{"compound": "Ge2SSe", "system": "two-dimensional structure", "method": "GGA-PBEsol", "formation energy [eV per atom]": -0.20}
{"compound": "VNi8", "space_group": "I4/mmm", "method": "r²SCAN", "formation energy [eV per atom]": -0.09}
{"compound": "CeLi2In", "space_group": "Fm-3m", "method": "r²SCAN", "formation energy [eV per atom]": -0.30}
{"compound": "Ba2SnAl", "space_group": "R3m", "method": "r²SCAN", "formation energy [eV per atom]": -0.45}